Relaxed structures from a DFT study of these cases:
- Zn on Ga's site with added H near the interface of Al2O3 on cation-terminated In0.5Ga0.5As(001)
- Zn on Ga's site near the interface of Al2O3 on cation-terminated In0.5Ga0.5As(001)

They can include metastable forms and reference structures, such as a clean host or a free molecule. Learned potentials proposed many of the starting structures, and made any amorphous part.

A periodic cell (Al58As48Ga27H3In28O98Zn, charge -1, net moment 1 μB), relaxed in r2SCAN:
263
Lattice="11.849 0 0 0 11.7451 0 0.4268 0.5867 31.418" pbc="T T T"
In 6.541 5.629 0.019
In 0.472 0.111 0.063
Ga 9.11 3.134 0.099
O 7.888 10.596 0.13
Ga 2.68 3.307 0.242
In 11.441 6.608 0.275
In 6.145 0.068 0.452
Ga 2.924 9.173 0.86
Ga 8.987 9.277 0.852
As 4.397 4.744 1.505
As 7.663 1.816 1.651
As 10.271 4.711 1.656
As 7.546 7.47 1.743
As 1.692 1.668 1.823
As 1.563 7.469 1.823
As 10.563 10.781 1.882
As 4.439 10.636 2.002
In 0.067 3.224 3.124
In 5.941 3.279 3.074
Ga 9.036 0.37 3.221
Ga 3.122 6.085 3.184
Ga 8.897 6.074 3.241
In 6.017 8.971 3.283
In 0.102 9.118 3.315
Ga 3.021 0.352 3.393
As 1.708 4.644 4.627
As 7.653 10.55 4.614
As 4.479 1.806 4.701
As 10.323 1.844 4.703
As 7.535 4.635 4.689
As 4.348 7.597 4.719
As 10.315 7.571 4.656
As 1.704 10.55 4.789
In 6.051 0.258 6.128
In 0.109 6.131 6.117
Ga 8.977 9.07 6.114
In 11.903 0.318 6.16
Ga 3.064 3.223 6.152
Ga 8.939 3.228 6.186
In 5.987 6.145 6.172
Ga 3.047 9.082 6.231
As 7.583 1.749 7.632
As 1.691 1.766 7.605
As 4.396 4.681 7.636
As 10.323 4.708 7.6
As 1.663 7.606 7.639
As 7.593 7.646 7.594
As 10.323 10.535 7.582
As 4.44 10.565 7.624
Ga 8.957 0.247 9.053
Ga 3.05 0.288 9.079
In 11.929 3.237 9.074
In 6.058 3.293 9.147
Ga 3.04 6.143 9.102
Ga 8.911 6.134 9.085
In 6.012 9.091 9.117
In 11.909 9.093 9.104
As 10.374 1.675 10.453
As 4.408 1.776 10.516
As 10.321 7.585 10.532
As 1.678 10.564 10.536
As 7.722 4.644 10.614
As 1.659 4.708 10.563
As 4.427 7.58 10.559
As 7.626 10.545 10.564
In 6.037 0.331 11.989
Ga 3.042 3.228 12.003
In 6.105 6.126 12.023
Ga 8.998 9.044 12.033
Ga 3.019 9.056 11.973
In 11.911 0.265 12.09
In 11.933 6.181 12.069
Ga 9.513 2.704 12.547
As 4.402 10.531 13.342
H 10.56 1.812 13.405
As 1.663 1.839 13.478
As 7.524 1.78 13.529
As 4.414 4.709 13.451
As 1.673 7.667 13.538
As 10.284 10.502 13.487
As 10.381 4.761 13.607
As 7.63 7.625 13.565
Ga 3.085 0.301 14.74
Zn 8.967 0.301 14.914
Ga 3.058 6.146 14.937
In 5.985 9.182 14.912
In 5.954 3.252 15
In 11.796 9.036 15.034
In 11.916 3.241 15.127
Ga 8.991 6.142 15.084
As 1.599 10.739 16.198
As 4.51 1.502 16.319
As 7.451 10.777 16.326
As 4.491 7.594 16.373
As 10.349 1.604 16.501
As 7.649 4.57 16.523
As 1.799 4.722 16.488
As 10.385 7.489 16.682
Ga 2.888 9.089 17.396
Ga 8.736 9.133 17.51
Ga 3.09 2.924 17.625
In 6.41 6.463 17.787
In 0.393 0.547 18.002
Ga 8.916 2.841 18.025
O 1.535 8.02 18.157
In 6.113 0.38 18.257
In 0.507 6.201 18.282
O 7.401 8.145 18.431
O 1.656 2.132 18.596
O 7.869 1.514 18.935
O 4.36 3.338 18.95
H 9.576 3.784 19.07
O 2.818 10.046 19.09
O 8.751 10.174 19.151
O 3.396 6.031 19.514
O 4.38 0.701 19.599
Al 1.37 9.006 19.588
O 5.724 10.215 19.717
O 0.756 4.639 19.761
Al 4.607 4.848 19.784
O 6.093 5.841 19.795
Al 7.229 9.298 19.776
O 11.517 9.346 19.845
O 11.687 11.769 19.952
Al 1.185 2.972 20.066
Al 10.213 10.651 20.125
Al 4.062 10.79 20.143
O 11.818 6.975 20.482
Al 4.411 2.254 20.562
Al 8.046 1.485 20.744
O 11.502 2.512 20.82
O 6.307 2.214 20.911
Al 3.13 6.829 20.993
O 2.293 8.335 20.95
O 9.612 0.508 21.122
O 2.631 2.94 21.09
Al 0.497 5.527 21.242
O 7.234 8.216 21.219
Al 11.038 8.354 21.342
O 4.788 4.038 21.376
Al 6.232 6.723 21.358
O 9.629 9.568 21.439
O 8.599 3.106 21.514
Al 11.462 0.848 21.616
O 3.219 10.632 21.806
Al 10.331 3.293 21.938
Al 6.744 3.701 21.91
O 7.381 11.934 21.921
O 2.161 5.674 21.997
O 4.584 6.941 21.99
O 4.338 1.216 22.169
O 10.999 4.916 22.23
O 1.281 0.932 22.385
Al 3.11 4.087 22.429
O 6.963 5.45 22.364
O 9.928 7.402 22.479
Al 8.529 8.566 22.505
O 0.37 9.06 22.532
Al 2.187 9.26 22.472
Al 6.021 1.105 22.597
Al 9.017 11.496 22.801
Al 2.909 12.124 22.809
O 10.9 11.459 23.042
O 11.046 2.338 23.257
O 6.551 2.711 23.365
Al 10.318 6.031 23.482
O 1.643 3.752 23.607
O 2.913 8.107 23.638
O 4.192 4.757 23.698
O 8.579 9.976 23.684
Al 1.069 2.068 23.786
Al 3.84 6.565 23.793
O 7.639 7.694 23.847
Al 11.837 10.233 23.822
O 8.867 1.172 23.951
Al 7.314 5.994 24.046
O 1.818 10.335 24.082
O 8.989 5.182 24.243
O 6.196 0.468 24.371
O 2.831 1.292 24.355
O 11.786 6.362 24.442
Al 7.361 1.782 24.599
Al 1.218 5.109 24.725
O 5.308 6.811 24.737
Al 10.347 1.675 24.891
Al 8.203 8.944 25.103
Al 2.428 8.982 25.101
O 12.125 1.45 25.233
Al 5.073 4.658 25.239
O 11.049 9.555 25.241
O 6.835 4.793 25.253
O 2.663 5.943 25.256
O 6.378 9.546 25.395
O 9.502 7.568 25.566
Al 8.568 4.139 25.709
Al 11.43 7.767 25.706
O 10.265 3.353 25.785
Al 6.103 11.229 25.843
Al 3.724 1.464 25.877
Al 5.421 8.159 25.894
O 4.659 3.028 25.962
O 7.855 2.52 26.071
O 1.272 8.31 26.219
O 3.754 8.757 26.223
O 9.779 0.494 26.271
O 1.065 4.301 26.308
O 4.598 11.802 26.537
O 8.614 9.701 26.701
Al 10.311 10.503 26.698
Al 0.771 1.044 26.839
O 4.564 5.358 26.907
Al 2.65 5.103 27.018
O 2.425 1.488 27.121
Al 11.449 3.66 27.087
Al 9.405 6.645 27.06
O 11.168 6.558 27.054
O 6.595 7.471 27.084
O 12.126 11.17 27.064
O 6.972 12.046 27.2
O 8.753 5.034 27.259
Al 8.487 1.268 27.361
Al 2.624 8.091 27.599
Al 4.888 3.659 27.732
O 11.577 2.063 27.868
O 1.945 6.446 27.987
Al 7.649 8.832 28.035
Al 5.626 6.328 28.128
O 3.135 3.807 28.207
O 10.842 9.447 28.212
Al 5.44 12.096 28.349
O 4.188 7.554 28.412
O 6.073 9.707 28.442
O 4.943 2.085 28.464
O 8.835 2.654 28.539
O 6.298 4.607 28.475
Al 12.135 6.199 28.452
O 8.884 7.457 28.469
Al 12.23 10.412 28.623
Al 8.042 4.209 28.721
O 11.772 4.488 28.686
O 1.978 9.519 28.691
Al 3.109 1.95 28.755
O 9.255 12.038 28.814
O 3.735 11.896 29.142
Al 10.572 1.411 29.223
Al 5.212 8.561 29.433
Al 10.009 8.47 29.462
O 8.452 9.495 29.522
O 6.208 7.111 29.744
O 11.453 7.18 29.679
O 11.763 11.768 29.719
Al 3.042 10.47 29.763
Al 8.092 11.154 29.789
O 6.538 12.024 29.827
O 1.741 2.124 29.91
Al 0.658 3.528 30.019
O 8.347 4.745 30.431
O 10.91 2.672 30.567
O 4.196 9.377 30.586
H 4.141 3.236 30.688
O 1.509 4.646 31.061
O 10.471 8.811 31.18
O 2.15 10.778 31.244

A periodic cell (Al58As48Ga27H3In28O98Zn), relaxed in HSE06:
263
Lattice="11.849 0 0 0 11.7451 0 0.4268 0.5867 31.418" pbc="T T T"
In 6.517 5.636 0.024
In 0.501 0.102 0.071
Ga 9.09 3.131 0.075
O 7.871 10.583 0.125
Ga 2.671 3.303 0.233
In 11.423 6.608 0.272
In 6.145 0.053 0.457
Ga 2.931 9.165 0.844
Ga 8.972 9.269 0.838
As 4.401 4.731 1.515
As 7.653 1.811 1.648
As 10.265 4.705 1.65
As 1.693 1.67 1.83
As 1.552 7.472 1.817
As 7.537 7.462 1.751
As 10.561 10.772 1.87
As 4.442 10.624 2.009
In 0.058 3.223 3.113
In 5.941 3.267 3.074
Ga 9.034 0.371 3.204
Ga 3.116 6.085 3.173
Ga 8.901 6.073 3.239
In 6.015 8.963 3.286
In 0.097 9.117 3.307
Ga 3.024 0.348 3.393
As 1.697 4.643 4.619
As 7.649 10.553 4.609
As 4.481 1.804 4.713
As 10.323 1.84 4.7
As 7.531 4.631 4.687
As 4.348 7.592 4.721
As 10.317 7.578 4.667
As 1.694 10.549 4.787
In 6.053 0.251 6.122
In 11.894 0.313 6.147
Ga 3.049 3.227 6.143
In 0.114 6.133 6.106
Ga 8.977 9.094 6.111
Ga 8.937 3.231 6.172
In 5.987 6.14 6.156
Ga 3.042 9.081 6.22
As 7.6 1.735 7.635
As 1.667 1.765 7.602
As 4.395 4.683 7.63
As 10.344 4.691 7.598
As 1.658 7.606 7.638
As 7.589 7.654 7.58
As 4.44 10.563 7.623
As 10.323 10.555 7.609
Ga 3.031 0.286 9.047
Ga 8.984 6.198 9.016
Ga 8.971 0.273 9.092
In 5.999 3.216 9.085
In 11.921 3.216 9.091
Ga 3.037 6.146 9.088
In 6.009 9.086 9.103
In 11.907 9.088 9.09
As 4.377 1.753 10.525
As 7.6 4.77 10.481
As 1.658 10.575 10.525
As 10.346 1.73 10.572
As 1.652 4.709 10.554
As 4.417 7.592 10.558
As 10.339 7.587 10.555
As 7.625 10.533 10.569
In 5.969 0.25 11.948
Ga 9.009 3.343 11.901
Ga 3.014 3.233 11.988
Ga 8.974 9.028 12.03
Ga 2.997 9.059 11.955
In 11.939 0.257 12.075
In 6.037 6.169 12.066
In 11.933 6.152 12.079
As 7.375 2.067 13.233
As 4.381 10.504 13.376
As 1.648 1.825 13.484
As 10.357 4.649 13.544
As 4.39 4.686 13.469
As 1.674 7.646 13.535
As 10.354 10.451 13.462
As 7.643 7.597 13.576
H 8.358 1.242 14.037
Ga 3.062 0.285 14.767
Ga 3.046 6.138 14.935
In 5.986 9.141 14.909
In 11.831 8.986 15.039
In 11.94 3.227 15.11
In 5.893 3.276 15.063
Ga 9.016 6.083 15.063
Zn 9.331 11.7 15.247
As 1.596 10.711 16.228
As 4.508 1.474 16.345
As 7.412 10.768 16.334
As 4.499 7.565 16.382
As 7.649 4.555 16.529
As 1.771 4.721 16.493
As 10.422 1.644 16.569
As 10.386 7.455 16.671
Ga 2.901 9.06 17.417
Ga 8.725 9.104 17.507
Ga 3.087 2.922 17.647
In 6.41 6.444 17.809
In 0.441 0.525 18.044
Ga 8.884 2.838 18.049
O 1.536 8.005 18.166
In 6.112 0.377 18.302
In 0.493 6.2 18.309
O 7.389 8.134 18.428
O 1.662 2.133 18.615
O 7.865 1.498 18.945
O 4.36 3.336 18.958
H 9.57 3.791 19.068
O 2.841 10.02 19.097
O 8.767 10.15 19.132
O 3.398 6.019 19.527
O 4.38 0.697 19.607
Al 1.38 8.989 19.601
O 5.75 10.239 19.704
O 0.747 4.631 19.767
Al 4.602 4.836 19.81
O 6.089 5.827 19.798
Al 7.242 9.289 19.779
O 11.533 9.34 19.852
O 11.682 11.761 19.957
Al 1.188 2.97 20.089
Al 10.218 10.637 20.134
Al 4.071 10.786 20.156
O 11.816 6.961 20.47
Al 4.414 2.247 20.587
Al 8.049 1.476 20.765
O 11.503 2.503 20.829
O 6.311 2.207 20.913
Al 3.13 6.813 21.007
O 2.3 8.321 20.955
O 9.61 0.488 21.119
O 2.637 2.938 21.104
O 7.229 8.203 21.213
Al 0.49 5.519 21.251
Al 11.042 8.342 21.343
O 4.792 4.021 21.391
Al 6.233 6.708 21.366
O 9.625 9.536 21.417
O 8.607 3.094 21.513
Al 11.462 0.84 21.629
O 3.222 10.624 21.804
Al 6.748 3.687 21.921
O 7.387 11.934 21.934
Al 10.335 3.283 21.951
O 2.153 5.663 21.998
O 4.586 6.926 21.99
O 4.346 1.193 22.177
O 10.996 4.909 22.238
O 1.285 0.929 22.391
Al 3.104 4.086 22.446
O 6.969 5.437 22.363
O 9.934 7.389 22.474
Al 8.533 8.549 22.501
O 0.376 9.044 22.529
Al 2.191 9.252 22.472
Al 6.025 1.091 22.619
Al 9.024 11.489 22.808
Al 2.908 12.112 22.822
O 10.907 11.436 23.02
O 11.048 2.324 23.262
O 6.565 2.693 23.366
Al 10.318 6.03 23.495
O 1.643 3.748 23.615
O 2.919 8.1 23.631
O 4.191 4.76 23.702
O 8.589 9.959 23.668
Al 1.072 2.063 23.791
Al 3.842 6.563 23.805
O 7.64 7.686 23.841
Al 11.844 10.22 23.814
O 8.887 1.154 23.959
Al 7.32 5.986 24.046
O 1.826 10.326 24.066
O 8.989 5.178 24.248
O 6.215 0.46 24.385
O 2.833 1.284 24.363
O 11.787 6.359 24.445
Al 7.382 1.769 24.598
Al 1.219 5.109 24.73
O 5.308 6.813 24.743
Al 10.346 1.687 24.915
Al 8.21 8.942 25.097
Al 2.433 8.974 25.091
O 12.125 1.462 25.24
Al 5.07 4.671 25.247
O 6.832 4.792 25.249
O 11.06 9.559 25.239
O 2.663 5.943 25.253
O 6.388 9.552 25.402
O 9.51 7.57 25.555
Al 8.567 4.145 25.721
Al 11.434 7.771 25.706
O 10.27 3.365 25.798
Al 3.728 1.475 25.886
Al 5.428 8.165 25.896
Al 6.119 11.233 25.867
O 4.649 3.044 25.97
O 7.873 2.521 26.054
O 1.278 8.314 26.211
O 3.758 8.763 26.211
O 9.785 0.508 26.293
O 1.064 4.313 26.313
O 4.618 11.827 26.548
O 8.628 9.706 26.687
Al 10.32 10.511 26.694
Al 0.775 1.055 26.842
O 4.555 5.371 26.908
Al 2.647 5.114 27.018
O 2.428 1.494 27.124
Al 11.454 3.669 27.097
O 11.167 6.573 27.056
Al 9.405 6.66 27.057
O 6.598 7.479 27.086
O 12.13 11.183 27.061
O 6.986 12.06 27.219
O 8.739 5.058 27.258
Al 8.492 1.299 27.381
Al 2.632 8.1 27.59
Al 4.875 3.679 27.735
O 11.586 2.073 27.878
O 1.949 6.461 27.983
Al 7.661 8.848 28.027
Al 5.62 6.344 28.128
O 3.125 3.82 28.208
O 10.855 9.461 28.207
Al 12.139 6.211 28.448
O 4.194 7.572 28.401
O 6.094 9.711 28.445
Al 5.445 12.134 28.354
O 4.937 2.112 28.475
O 8.769 2.689 28.531
O 6.275 4.633 28.479
O 8.89 7.476 28.465
Al 0.402 10.413 28.608
Al 8.014 4.239 28.721
O 11.777 4.501 28.689
O 1.996 9.534 28.678
Al 3.108 1.965 28.757
O 9.266 12.082 28.846
O 3.744 11.914 29.141
Al 10.629 1.381 29.241
Al 5.221 8.57 29.422
Al 10.017 8.485 29.451
O 8.474 9.523 29.5
O 11.47 7.196 29.678
O 11.799 11.759 29.723
O 6.195 7.116 29.754
Al 3.059 10.483 29.75
Al 8.088 11.172 29.779
O 6.535 12.04 29.836
O 1.741 2.13 29.917
Al 0.655 3.532 30.018
O 8.32 4.761 30.44
O 10.903 2.675 30.557
O 4.204 9.384 30.575
H 4.145 3.241 30.684
O 1.501 4.639 31.071
O 10.452 8.793 31.181
O 2.171 10.783 31.236

A periodic cell (Al58As48Ga27H3In28O98Zn), relaxed in HSE06:
263
Lattice="11.849 0 0 0 11.7451 0 0.4268 0.5867 31.418" pbc="T T T"
In 6.516 5.624 0.028
In 0.48 0.108 0.061
Ga 9.09 3.132 0.084
O 7.866 10.582 0.118
Ga 2.661 3.3 0.23
In 11.425 6.598 0.27
In 6.141 0.048 0.455
Ga 2.916 9.168 0.841
Ga 8.965 9.263 0.829
As 4.396 4.718 1.513
As 7.65 1.802 1.65
As 10.264 4.7 1.654
As 7.534 7.453 1.747
As 1.683 1.661 1.823
As 1.549 7.465 1.815
As 10.554 10.762 1.866
As 4.438 10.616 2.006
In 0.051 3.207 3.115
In 5.934 3.252 3.075
Ga 9.027 0.352 3.205
Ga 3.111 6.073 3.17
Ga 8.894 6.061 3.239
In 6.007 8.948 3.282
In 0.086 9.105 3.304
Ga 3.014 0.335 3.387
As 1.695 4.624 4.615
As 7.644 10.528 4.611
As 4.474 1.785 4.71
As 10.318 1.819 4.699
As 7.525 4.615 4.685
As 4.344 7.574 4.719
As 10.312 7.559 4.666
As 1.687 10.532 4.782
In 6.045 0.228 6.118
In 11.887 0.29 6.148
Ga 3.044 3.206 6.143
In 0.107 6.108 6.1
Ga 8.967 9.061 6.117
Ga 8.926 3.204 6.168
In 5.98 6.119 6.158
Ga 3.033 9.06 6.213
As 1.663 1.741 7.602
As 7.593 1.706 7.633
As 4.392 4.657 7.631
As 10.338 4.66 7.588
As 1.656 7.575 7.63
As 7.583 7.618 7.594
As 4.433 10.537 7.616
As 10.318 10.523 7.605
Ga 3.029 0.257 9.045
Ga 8.972 6.138 9.023
Ga 8.956 0.229 9.089
In 5.995 3.187 9.089
In 11.908 3.187 9.086
Ga 3.032 6.118 9.087
In 11.899 9.049 9.081
In 5.997 9.063 9.103
As 4.373 1.722 10.524
As 7.611 4.698 10.506
As 10.33 7.541 10.542
As 1.662 10.528 10.512
As 10.334 1.693 10.555
As 1.638 4.682 10.551
As 4.414 7.558 10.559
As 7.595 10.514 10.573
In 6.002 0.303 11.989
Ga 3.009 3.205 11.971
Ga 8.962 3.217 11.955
In 6.052 6.133 12.048
Ga 3.005 9.034 11.959
Ga 8.963 8.987 11.996
In 11.91 11.941 12.03
In 11.925 6.125 12.079
As 1.652 1.742 13.44
As 7.551 1.859 13.411
As 4.404 4.651 13.442
As 10.31 10.424 13.441
As 4.406 10.479 13.366
As 10.339 4.608 13.528
As 1.65 7.644 13.54
As 7.625 7.575 13.582
Zn 8.645 11.798 14.533
Ga 3.061 11.966 14.762
Ga 3.097 6.152 14.885
In 5.919 3.175 14.967
In 11.966 3.178 15.011
Ga 8.991 6.036 15.045
In 11.763 8.971 15.043
In 5.976 9.129 14.954
H 10.043 0.663 15.935
As 1.57 10.659 16.222
As 4.519 1.423 16.325
As 1.874 4.606 16.355
As 4.457 7.573 16.419
As 7.469 10.744 16.351
As 7.58 4.53 16.498
As 10.367 7.394 16.666
As 10.609 1.774 16.805
Ga 2.823 9.032 17.507
Ga 8.759 9.092 17.543
Ga 3.141 2.871 17.645
In 6.394 6.45 17.799
In 0.558 6.044 18.044
Ga 8.78 2.894 18.053
In 0.625 0.398 18.174
O 1.488 7.891 18.191
In 6.085 0.351 18.295
O 7.383 8.14 18.426
O 1.679 2.166 18.621
O 7.84 1.503 18.935
O 4.389 3.336 18.955
H 9.514 3.835 19.054
O 2.735 9.995 19.118
O 8.733 10.161 19.168
O 3.437 6.03 19.534
O 4.338 0.694 19.608
O 0.718 4.724 19.722
Al 1.174 8.669 19.72
O 5.697 10.233 19.671
Al 4.631 4.838 19.808
O 6.119 5.832 19.801
Al 7.2 9.302 19.768
O 11.399 9.351 19.826
O 11.701 11.767 20.034
Al 1.185 3.046 20.067
Al 3.995 10.768 20.13
Al 10.184 10.698 20.154
Al 4.412 2.253 20.585
O 11.988 7.169 20.58
Al 8.045 1.498 20.761
O 11.51 2.558 20.801
O 6.311 2.216 20.908
Al 3.187 6.828 21.018
O 2.389 8.347 20.98
O 9.613 0.547 21.116
O 2.632 2.997 21.082
Al 0.525 5.62 21.221
O 7.226 8.236 21.215
O 4.808 4.036 21.393
Al 6.256 6.72 21.367
Al 10.993 8.45 21.41
O 8.605 3.131 21.493
O 9.593 9.669 21.51
Al 11.463 0.904 21.659
O 3.23 10.665 21.818
Al 10.339 3.344 21.917
Al 6.75 3.703 21.914
O 7.384 11.939 21.919
O 2.18 5.685 21.986
O 4.624 6.943 22.015
O 4.342 1.243 22.182
O 11.001 4.989 22.17
O 1.293 0.975 22.399
Al 3.115 4.114 22.445
O 6.991 5.451 22.36
O 9.906 7.449 22.466
Al 8.489 8.606 22.53
O 0.39 9.149 22.512
Al 2.216 9.292 22.474
Al 6.027 1.107 22.608
Al 9.027 11.486 22.798
Al 2.914 12.15 22.825
O 10.905 11.501 23.064
O 11.05 2.37 23.228
O 6.571 2.708 23.358
Al 10.325 6.073 23.468
O 1.645 3.787 23.612
O 2.923 8.13 23.644
O 4.197 4.785 23.706
O 8.552 9.993 23.715
Al 1.089 2.104 23.796
Al 3.845 6.589 23.819
Al 11.868 10.29 23.837
O 8.88 1.178 23.936
O 7.625 7.705 23.851
Al 7.347 5.996 24.038
O 1.845 10.366 24.088
O 9.014 5.2 24.23
O 6.211 0.475 24.375
O 2.838 1.328 24.364
O 11.791 6.396 24.424
Al 7.381 1.783 24.591
Al 1.219 5.142 24.73
O 5.298 6.823 24.775
Al 10.347 1.692 24.881
Al 2.438 9.004 25.103
Al 8.193 8.956 25.125
O 12.124 1.48 25.223
Al 5.084 4.708 25.25
O 6.851 4.811 25.241
O 11.064 9.58 25.231
O 2.663 5.967 25.259
O 6.377 9.562 25.422
O 9.506 7.588 25.556
Al 8.582 4.154 25.708
Al 11.436 7.799 25.705
O 10.275 3.372 25.775
Al 3.733 1.505 25.887
Al 5.421 8.177 25.924
Al 6.111 11.251 25.859
O 4.661 3.071 25.967
O 7.874 2.534 26.05
O 1.278 8.333 26.212
O 3.756 8.789 26.227
O 9.783 0.516 26.27
O 1.061 4.335 26.306
O 4.614 11.848 26.543
O 8.628 9.716 26.706
Al 10.317 10.525 26.695
Al 0.771 1.073 26.831
O 4.562 5.387 26.917
Al 2.65 5.13 27.017
O 11.174 6.587 27.044
O 2.424 1.514 27.118
Al 11.449 3.683 27.084
Al 9.411 6.669 27.054
O 6.609 7.487 27.097
O 12.127 11.201 27.054
O 6.98 12.074 27.209
O 8.759 5.059 27.25
Al 8.495 1.3 27.363
Al 2.631 8.117 27.597
Al 4.879 3.693 27.732
O 11.58 2.087 27.865
O 1.952 6.475 27.984
Al 7.669 8.847 28.043
Al 5.63 6.35 28.136
O 3.127 3.834 28.203
O 10.861 9.468 28.203
Al 12.142 6.22 28.44
O 4.2 7.584 28.399
Al 5.444 12.153 28.351
O 4.934 2.127 28.47
O 8.81 2.687 28.522
O 6.294 4.634 28.469
O 8.899 7.475 28.469
O 6.108 9.713 28.466
Al 0.398 10.434 28.605
Al 8.033 4.236 28.714
O 11.774 4.511 28.679
O 1.993 9.552 28.676
Al 3.104 1.981 28.754
O 9.258 12.075 28.823
O 3.744 11.927 29.137
Al 10.598 1.411 29.221
Al 5.223 8.575 29.432
Al 10.03 8.487 29.452
O 8.487 9.521 29.511
O 11.475 7.199 29.674
Al 3.058 10.497 29.75
O 11.78 11.782 29.712
O 6.192 7.114 29.762
Al 8.084 11.171 29.771
O 6.537 12.055 29.829
O 1.735 2.141 29.908
Al 0.648 3.54 30.012
O 8.323 4.752 30.437
O 10.897 2.686 30.553
O 4.197 9.392 30.574
H 4.134 3.24 30.679
O 1.494 4.645 31.067
O 10.459 8.788 31.183
O 2.163 10.793 31.231
